Calculated properties

At the ωB97X-D3(BJ) level, the gas-phase reaction TiBr3Cl + HCl → TiBr2Cl2 + HBr shows a first reactant's reacting Ti–Br bond length of 2.30 Å, a Mayer bond order (MBO) of the reactive Ti–Br bond in the first reactant of 1.23, a Hirshfeld stockholder charge of the first reactant's titanium atom of 0.33 e, a length of the reacting H–Cl bond in the second reactant of 1.28 Å and a MBO(H–Cl) for the reacting bond in the second reactant of 0.99.
According to ωB97X-D3(BJ), the transition state for the gas-phase protolysis reaction TiBr4 + CH3CH2OH → Ti(CH3CH2O)Br3 + HBr (along the singlet reaction coordinate) has a r_Ti–Br (breaking bond) of 2.89 Å, a MBO(Ti–Br) for the breaking bond of 0.45, a r_H–O (breaking bond) of 1.32 Å, a MBO(H–O) for the breaking bond of 0.27, a d(Ti–O) of the forming bond of 1.86 Å and a Ti–O Mayer bond order (forming bond) of 0.81.